DFT results

| Formula | Symmetry | Case | Theory | Remark | Result |
|---|---|---|---|---|---|
| IrCuZnGa(100) surface | I-4m2 | 7.6 Å film | HSE06 hybrid DFT | doubtful: it includes the strain energy of another functional's geometry | surface energy 1.50 J/m2 |
| Be6NiZn(11-20) surface | R-3m | 3.7 Å film | HSE06 hybrid DFT | doubtful: it includes the strain energy of another functional's geometry | surface energy 1.73 J/m2 |
| Pt5Se7STe2 | P-1 | close pair | DFT-LDA | - | density of states within about 0.4 eV of the Fermi level 0.296 states/eV per atom |
| HfNi2As2 | P-3m1 | point defect Pt(Ni), 1 in 12 | v2-sregTM | - | density of states within about 0.4 eV of the Fermi level 0.588 states/eV per atom |
| Ca6HfO8 | Fm-3m | - | TASK | - | hole mass (harmonic mean over directions) 1.552 m_e |
| Zr3AlN | Cmcm | - | SG4 | - | density of states within about 0.4 eV of the Fermi level 0.605 states/eV per atom |
| TiCl3 | C2/c | nanosheet, 2 layers | rVV10 | - | net magnetic moment 0.25 μB/atom |
| 1T-NbS2 | - | point defect Si(S), 12.5% Si | r2SCAN+D3(BJ) | - | density of states within about 0.4 eV of the Fermi level 0.474 states/eV per atom |
| FeCoPd2P2 | P-4m2 | Ag substituting for Pd, 1 in 8 | r2SCAN+SOC | - | density of states within about 0.4 eV of the Fermi level 0.486 states/eV per atom |
| KClF2 | R-3m | - | GGA-PBEsol | without LO-TO splitting | highest zone-center phonon frequency 462 cm-1 |
| CdHg4S2Se3 | I-4m2 | (100) surface, 8.5 Å film | HSE06 hybrid DFT | - | ionization energy 5.93 eV |
| Ta2Ni3Rh | Amm2 | - | HISS | doubtful: the cell and its end members may not have kept one structure | energy of mixing from TaRh2 and TaNi2 in the Immm structure -25.75 meV/atom |
| Y2Pt3Cu(10-10) surface | P6_3/mmc | 14.1 Å film | SevenNet-l3i5 (machine-learned potential) | - | surface energy 1.09 J/m2 |
| NbPt6In | P4/mmm | point defect Ti(Nb), 1 in 4 | rev-vdW-DF2 | doubtful: it includes the strain energy of another functional's geometry | substitution energy -0.94 eV |
| ScAgHfSe4 | Imma | - | SG4 | - | formation energy -1.16 eV/atom |
| SrCrMn2F8 | Cmmm | - | SevenNet-l3i5 (machine-learned potential) | not the ground state; without LO-TO splitting | highest zone-center phonon frequency 443 cm-1 |
| Mg2Pd3Sn2 | R3m | - | HSE12s | - | density of states within about 0.4 eV of the Fermi level 0.321 states/eV per atom |
| Ta3Pt4 | I4/mmm | - | PET-OMAD-S (machine-learned potential) | - | formation energy -0.68 eV/atom |
| Sc2NiAl4Si2(101) surface | I4/mmm | 7.8 Å film | DFT-LDA | - | density of states within about 0.2 eV of the Fermi level 0.542 states/eV per atom |
| MnFe5Co6 | Immm | point defect V(Fe)^× (site 2 of 3), 24-atom cell, from the pure elements | MACE-MPA-0 (machine-learned potential) | - | formation energy 2.08 eV |
| La4BiTe7 | P-4m2 | point defect V(Te)^× (site 4 of 5), 24-atom cell | r2SCAN meta-GGA | - | mean outward shift of the defect site's first shell of neighbours 0.042 Å; largest shift of a host atom 0.121 Å |
| Al6S2OSe6 | Imm2 | - | HSE06 hybrid DFT | - | energy of mixing from Al2SSe2 and Al2OSe2 in the Imm2 structure 0.765 meV/atom |
| CoGe2 | C2/m | (100) surface, 14.4 Å film | r2SCAN meta-GGA | - | density of states within about 0.2 eV of the Fermi level 0.464 states/eV per atom |
| RbCl2F | Cm | (010) surface, 6.9 Å film | HSE06 hybrid DFT | - | surface energy 0.11 J/m2 |
| ordered Ga0.2Al0.8P0.2As0.8(010) surface | Imm2 | 10.0 Å film | HSE06 hybrid DFT | - | ionization energy 5.80 eV |
| Ga2SnI6 | R3 | nanosheet, 1 layer | r2SCAN+D3(BJ) | - | formation energy -0.73 eV/atom |
| Sr2NiGe | R3m | (11-20) surface, 4.2 Å film | r2SCAN meta-GGA | - | work function 2.75 eV |
| MgHf2Ni2(100) surface | P4/mbm | 10.8 Å film | vdW-DF-cx | doubtful: it includes the strain energy of another functional's geometry | surface energy 2.21 J/m2 |
| Mg2NiGa3 | Cmcm | (010) surface, 4.2 Å film | HSE12 | doubtful | density of states within about 0.2 eV of the Fermi level 0.372 states/eV per atom |
| Nb3Au2 | I4/mmm | W substituting for Nb (next to 2 Au and 12 Nb), 3.7% W | GGA-PBEsol | - | density of states within about 0.4 eV of the Fermi level 0.631 states/eV per atom |
| Ta3NbN4O4 | Cm | - | GGA-PBEsol | - | volume 13.4 Å³/atom |
| ThCuAsO | P4/nmm | - | MACE-MPA-0 (machine-learned potential) | - | shear modulus (Hill average) 59.60 GPa; Young's modulus (Hill average) 154.9 GPa; elastic constant C11 235.2 GPa; elastic constant C12 85.23 GPa; elastic constant C13 99.39 GPa; elastic constant C33 145.6 GPa |